Computed values

- amorphous indium gallium zinc oxide with an atomic ratio of In:Ga:Zn = 3:2:1, O atom (bonded to 4 In at 2.09 to 2.30 Å), sample 8, generated by quenching, no defect introduced: r2SCAN with semicore states (remark: such values missed their lab check; a learned potential made the glass) ¹⁷O C_Q 2.80 MHz